Calculations on Y₂Sc₂InN₅ (R3m) with PET-MAD-S 1.6 (machine-learned potential) yield a shear modulus (VRH average) of 115.5 GPa, an aggregate Young's modulus Y (VRH) of 282.0 GPa, an elastic tensor component C11 of 335.1 GPa, an elastic tensor component C12 of 90.42 GPa, an elastic tensor component C13 of 78.25 GPa and an elastic tensor component C33 of 354.6 GPa.